DFT results

PET-OMat-S (machine-learned potential) run on Zr4S7Te in R3m finished: E_f = -1.46 eV per atom
LDA run on Ni2CuAl5 in Pm (remark: doubtful: it includes the strain energy of another functional's geometry) finished: E_f = -0.32 eV per atom
PET-OMat-S (machine-learned potential) run on Zr6GaSb in Pm-3 finished: E_f = -0.34 eV per atom
LDA run on TaFeIrZn in F-43m finished: E_f = -0.39 eV per atom
r2SCAN+rVV10 run on W₂AlNi in Pmm2 finished: E_f = 0.12 eV per atom
HSE06 run on CuYGe in P6₃mc finished: E_f = -0.80 eV per atom
r2SCAN run on In₄P₃Sb in Pmm2 finished: E_f = -0.31 eV per atom
MS-PBEl run on La₂InFeO₆ in R-3 (remark: not the ground state; doubtful: it includes the strain energy of another functional's geometry) finished: E_f = -2.36 eV per atom
HSE06 run on Mg₆Zn₂N in Fm-3m finished: E_f = -0.20 eV per atom
SOGGA run on CsRb₂YI₆ in R3 finished: E_f = -1.62 eV per atom
HSE06 run on chalcopyrite MgSiAs2 in I-42d finished: E_f = -0.41 eV per atom
PET-OMAD-S (machine-learned potential) run on Hf2TaNbGe2 in Immm finished: E_f = -0.65 eV per atom
HSE06 run on HfRh₄Zn₂Si in P4/mmm finished: E_f = -0.99 eV per atom
vdW-DF-cx run on BaPtSe₆ in P-1 (remark: doubtful: it includes the strain energy of another functional's geometry) finished: E_f = -0.47 eV per atom
PET-OMat-S (machine-learned potential) run on BaTiS3 in Cmmm finished: E_f = -1.59 eV per atom
PET-OMat-S (machine-learned potential) run on BeZn₄SSe₄ in R3m finished: E_f = -0.72 eV per atom
HSE06 run on Hf2Ti2Se3S5 in P1 (remark: doubtful: it includes the strain energy of another functional's geometry) finished: E_f = -1.51 eV per atom
RPA@PBEsol run on TiPd3Au2 in Cmmm (remark: doubtful: it includes the strain energy of another functional's geometry) finished: E_f = -0.45 eV per atom
SCAN run on cubic MgZrF₆ finished: E_f = -3.98 eV per atom
RPA@r2SCAN run on Cu3Au-type Pt₃Ti finished: E_f = -0.88 eV per atom
PET-MAD-S 1.6 (machine-learned potential) run on Li₂LaLuTe₄ in P2/m finished: E_f = -1.53 eV per atom
PBEsol run on Pd₅Sn in C2/m finished: E_f = -0.38 eV per atom
r2SCAN run on Ga₂AlPSb₂ in Imm2 finished: E_f = -0.33 eV per atom
r2SCAN+D3(BJ)-ATM run on Au3TaSSe3 in R3m finished: E_f = -0.35 eV per atom
r2SCAN run on ZnCrP2O7 in P1 finished: E_f = -2.21 eV per atom
MACE-MPA-0 (machine-learned potential) run on Pb5SSe4 in I4/mmm finished: E_f = -0.57 eV per atom
PET-OMAD-S (machine-learned potential) run on Zn₂InPN₄ in I-4 finished: E_f = -0.39 eV per atom
RPA@r2SCAN run on ZnGaAsS in R3m finished: E_f = -0.73 eV per atom
r2SCAN-L run on Zr₃C₂N in P-3m1 (remark: doubtful: it includes the strain energy of another functional's geometry) finished: E_f = -1.36 eV per atom
PET-OMat-S (machine-learned potential) run on Zr4AgAl3 in I4/mmm finished: E_f = -0.35 eV per atom
optB86b-vdW run on InPO₂ in R-3m finished: E_f = -1.06 eV per atom
LDA run on CdAl4As4S in R3m (remark: doubtful: it includes the strain energy of another functional's geometry) finished: E_f = -0.55 eV per atom